DFT results

formula, symmetry, system, method, remark, result
cubic ordered In₀.₂₅Al₀.₇₅P, #215, "Ni replacing In (Ni_In), alloy with an ordered atomic arrangement", HSE, less sure for a partly filled d or f shell; a charge may not be stable; the host's gap may be too narrow; this method missed its lab check, transition level above valence band (-1/-2) 2.16 eV; transition level below conduction band (-1/-2) 0.24 eV
4H-SiC, P63mc, "Cl on C's site next to Ti on Si's site, 4H polytype, charge -1, spin 1, on the quasi-cubic site of C and the quasi-cubic site of Si, about Cs symmetry, nucleus: Si with 4 C at 1.82 to 1.94 Å, 2.69 Å from the atom with the most spin, mean of 2 alike", r²SCAN on HSE06 geometries, the isotropic part lacks core polarization, isotropic ²⁹Si hyperfine coupling a -9.22 MHz; axial ²⁹Si hyperfine coupling b (A∥ = a + 2b) -0.50 MHz
the reaction Ni(tmeda)(CH3)Cl* → Ni(tmeda)Cl* + CH3* on Al-terminated NiAl(100), -, tmeda: tetramethylethylenediamine, RPBE//rev-vdW-DF2, this method puts whole depositions too far uphill; a bond is so stretched that an adsorbate may be little more than its pieces, reaction energy (each species adsorbed separately) -1.07 eV
MoOCl₄* → MoCl₄* + O* on Mo(321) already carrying 5.4 × 10¹⁴ Si adatoms/cm², -, cell cross-section 1.11 nm^2, r²SCAN+rVV10//rev-vdW-DF2, "the same calculation in rev-vdW-DF2 missed its lab check on clean surfaces' barriers; the barrier may be too high, as the path starts above the reactants' lowest state; the clean surface's value is doubtful; further bonds break past the saddle", "energy of the transition state less that on the clean surface, both relative to the gas 3.01 eV"